Crystal	Theory	Remark	Hf–N bond length in the adsorbate [Å]
Hf(HCl)NCl3 adsorbed on Hf/N-terminated HfN(100)	rev-vdW-DF2	the program warned about an electronic state	1.89